compound, case, method, remark, result
adsorbate-free Ru (0001) facet, "S atom (bonded to 3 O and C) of intact adsorbed MeSO3H, adsorbate coverage of 0.99 per nm²", RPBE ΔSCF on r2SCAN+rVV10 geometries, "its lab check passed, but had no case like this; at best metastable, as a reacted form is lower", S 2p3/2 core-level binding energy relative to EF (calibrated against one experimental peak) 168.93 eV
gas-phase dissociation SiCpCl2⁺ → SiCpCl⁺ + Cl, -, ωB97M-V//ωB97X-D3(BJ), not checked against measurements, dissociation energy at 0 K 4.16 eV
aqueous cleavage of the Si-O bond of SiF3-OH by OH⁻, "explicit solvation by 3 further H2O, 1 mol dm⁻³ etchant, associative mechanism as an alternative to the lowest route found", ωB97M-V/SMD//B3LYP-D4, this method missed its lab check, "ΔG‡(25 °C, largest rise from reactants or any earlier minimum) 68.0 kJ/mol"
an isolated pair of neutral Fe and Nb atoms, "lowest electronic state found, spin-unrestricted", scalar-relativistic r2SCAN, -, number of excess majority-spin electrons at a distance of 0.6 Å 3; number of excess majority-spin electrons at a distance of 0.7 Å 1; number of excess majority-spin electrons at a distance of 0.8 Å 1; number of excess majority-spin electrons at a distance of 0.9 Å 1; number of excess majority-spin electrons at a distance of 1 Å 1; number of excess majority-spin electrons at a distance of 1.3 Å 1
bare Cu(111), "reaction [C4H4N]* + Hf(NMe2)4 → NMe2* + [C4H4N]Hf(NMe2)3* (Hf(NMe2)4 = tetrakis(dimethylamido)hafnium) at a full inhibitor layer of pyrrole (bound by pyrrole → C4H4N* + ½ H2; 4.0 per nm²), less one molecule per cell,, 1.48 nm² cell", r2SCAN+rVV10, not checked against measurements, "ETS − E(separated reactants) -0.93 eV; activation barrier relative to the adsorbed state 0.40 eV; reaction energy with the products still adsorbed, referenced to the separated reactants -1.38 eV"
Au(111) bearing 5.2 terrace Cl per nm², "etch step *AuCl + *Cl → AuCl2(g) (the Au is an adatom, and takes Cl from the terrace), 1.16 nm² surface cell", r2SCAN+rVV10, not checked against measurements; the open-shell product is less sure, reaction energy to the separated products 2.12 eV; ΔE_des of the gaseous product 2.94 eV
P42/nmc tetragonal HfO2 containing 12.5% cerium on the metal sites, "0 GPa, Hf28Ce4O64 quasirandom supercell, single configuration", r2SCAN+rVV10, "the tetragonal cell is distorted, and is tetragonal only on average", "Z*(Ce), mean 5.32 e; Z*(Hf), mean 5.29 e; Z*(O), mean -2.65 e"
amorphous Ga2O3, "one H2 molecule, at one cell's lowest site, centred 2.35 Å from the nearest atom of the undisturbed glass, closest contact H to Ga 2.37 Å, at rest", r2SCAN+rVV10, "a learned potential made the glass; bonds of the glass change; for the intact gas, which may also react with the glass", QTAIM charge of the molecule 0.00 e; molecular bond length d 0.748 Å; greatest distance moved by any atom of the glass 0.27 Å; glass strain energy 0.05 eV